DFT results

At the r²SCAN level, CuAlGeS4 (space group I-4) shows an enthalpy of formation of -0.73 eV/atom.
At the r²SCAN level, Ti3Rh3As2Te (space group Imm2) shows an enthalpy of formation of -0.87 eV/atom.